ordered AlP0.25Sb0.75 in Pmm2, #25 (+1% (001) biaxial strain) was studied in MACE-MPA-0+D3(BJ) (machine-learned potential) (remark: without LO-TO splitting), where its maximum zone-center phonon frequency (no LO-TO splitting) equals 381 cm⁻¹.
YbSi in Cmcm, #63 (ε_[100] = +0.8%, uniaxial) was studied in DFT (r2SCAN) (remark: without LO-TO splitting), where its maximum zone-center phonon frequency (no LO-TO splitting) equals 393 cm⁻¹.